Computed values

MgCdZn<sub>2</sub>Te<sub>4</sub> in P3m1, trigonal by DFT-PBEsol => elastic Debye temperature 188.6 K
Ti2IrAl5 in C222 by DFT-PBEsol => elastic Debye temperature 452.7 K
Ga<sub>3</sub>AlN<sub>2</sub>P<sub>2</sub> in Amm2, orthorhombic by DFT-PBEsol => elastic Debye temperature 510.1 K
Sc<sub>2</sub>IrAg in P4/mmm, tetragonal by DFT-PBEsol => elastic Debye temperature 299.5 K